First-principles data

Within r2SCAN, WB2P4 (P63mc) is found to have a density of 5.73 g/cm³, an energy above competing phases of 28 meV/atom and a cohesive energy of 5.26 eV/atom.
YTiO3I (C2/m) was studied in r2SCAN, where its density equals 4.37 g/cm³, its energy above competing phases equals 10 meV/atom and its cohesive energy equals 6.24 eV/atom.